Task: estimate the GGA-PBEsol result for Cs$_2$KHTe$_2$O$_8$ (C2/m).
Answer: heat of formation -1.3 eV per atom

Q: What does rVV10 give for Al$_2$B$_4$N$_3$As$_3$ (Amm2)?
A: The calculated energy gap is 0.4 eV.

Q: What does GGA-PBEsol give for wurtzite-derived Zn$_2$PN$_3$ (under uniaxial strain of -2.4% in the [100] direction)?
A: The orientationally averaged effective hole mass (harmonic average) is 0.833 mₑ, the strain energy is 5.262 meV/atom and the uniaxial normal stress (compression negative) is -6.649 GPa.

Q: What does B3PW91 give for CaZnCdSeO$_6$ (R3)?
A: The median photon energy hν for optical transitions is 11.18 eV.

Q: What does HSE give for Cs$_2$TlI$_3$ (Immm)?
A: The calculated direct band gap is 4.234 eV.

Task: estimate the Stillinger-Weber (force field) result for Cd3S2Te (Cc).
Answer: cell volume per atom 28 A^3/atom

Task: estimate the MACE-MPA-0 (machine-learned potential) result for Cu$_2$TlAlSe$_4$ (Ama2).
Answer: heat of formation -0.4 eV per atom

Q: What does WC give for Cd3SnZnSe5 (R3m)?
A: The density of states N(E) averaged over approximately E$_F$ ± 0.2 eV is 0.127 states/eV per atom.